Calculated properties

HSE gives TlCuP2S6 (space group R3) a computed band gap Eg of 1.6 eV.
r²SCAN gives orthorhombic Ti3Sn a volume per atom of 18 Å^3/atom.
r²SCAN gives BaY2H7 (space group I4/mmm) a volume per atom of 13 Å^3/atom.
r²SCAN gives KSc2SbSe2 (space group P-3m1) a net magnetization of 0.0 Bohr magnetons per atom.
GGA-PBE gives ordered HfTaTe0.5Se0.5 (space group Pmma) a ΔEf of -0.6 eV atom⁻¹.
GGA-PBE predicts that Mg4Ir7As6 (space group Im-3m) has a net magnetization of 0.0 Bohr magnetons per atom.
GGA-PBE predicts that FeIr3 (space group Pm-3m) has a ΔEf of -0.1 eV atom⁻¹.
HSE gives Rb3SrTlSn3 (space group Cmc21) a computed band gap Eg of 0.8 eV.
r2SCAN+U+V (U and V by linear response) predicts that Cs2KNiF6 (space group I4/mmm) (element: Ni) has a largest atomic magnetic moment from r²SCAN+U+V of 0.92 μ_B.
r²SCAN gives LiSi2BO6 (space group C2) a ΔEf of -2.8 eV atom⁻¹.
r²SCAN predicts that K2TaNbO6 (space group R3m) has a density of 5.79 g/cm³, a ΔE vs. competing phases of 3 meV atom⁻¹ and a cohesive energy of 6.16 eV atom⁻¹.
r2SCAN+rVV10 predicts that CuAu-type CuGaTe2 has a volume per atom of 27 Å^3/atom.